Calculated properties

InGa4P5 (space group R3m), -2% uniaxial strain along [0001] | DFT-r2SCAN | total (electronic + ionic) dielectric constant: 12
CSi3 (space group C2/m) | PET-OMat-S (machine-learned potential) (remark: without LO-TO splitting) | ω_max(Γ): 786 cm-1
tetragonal KAlS2 (space group I-4m2, no. 119) | DFT-PBEsol | direction-averaged hole mass m_h (harmonic mean): 1.071 m₀ | polycrystalline shear modulus in the Voigt-Reuss-Hill approximation: 23.77 GPa | E_Hill: 60.41 GPa | elastic stiffness coefficient c11: 113.4 GPa | elastic stiffness coefficient c12: 4.41 GPa
orthorhombic ZrPdAl2 (space group Cmcm, no. 63) | DFT-PBEsol | bulk modulus B: 136 GPa
cubic Fe3O4 (space group Fd-3m, no. 227) | DFT-PBEsol (remark: doubtful: the run may have ended in a false, metastable or unconverged electronic or spin state) | lattice constant a: 8.046 Å | density: 5.904 g/cm^3 | mean nearest-neighbor separation: 1.909 Å [experiment: a = 8.396 Å (spinel, powder, crystallite size 95 nm, X-ray diffraction), density 5.18 g/cm³ (magnetite, inverse spinel)]
orthorhombic BaCaNi2Ru2Ge4 (space group C222, no. 21) | DFT-r2SCAN (remark: without LO-TO splitting) | ω_max(Γ): 284 cm-1
orthorhombic Ti3HfC3N (space group Amm2, no. 38) | SevenNet-l3i5 (machine-learned potential) | cell volume per atom: 11 Å^3/atom
LaYO3 (space group P-3m1), +2% uniaxial strain along [0001] | DFT-PBEsol | strain energy per atom: 1.807 meV per atom | uniaxial stress (tension positive): 2.181 GPa
monoclinic Sc4HfTiIr6 (space group C2/m, no. 12) | r²SCAN-L | mean density of states in a window of roughly ±0.4 eV centred on E_F: 0.499 states/eV per atom
cubic MgY3O (space group Pm-3m, no. 221) | DFT (LDA) (remark: without LO-TO splitting) | ω_max(Γ): 401 cm-1
chalcopyrite AgInSe2 (space group I-42d, no. 122), (110) in-plane biaxial strain of +1.5% | optPBE-vdW | strain energy per atom: 2.475 meV per atom | ⟨σ_∥⟩ (tension positive): 0.920 GPa
rhombohedral NaBiSe2 (space group R-3m, no. 166) | BEEF-vdW | calculated direct band gap: 1.300 eV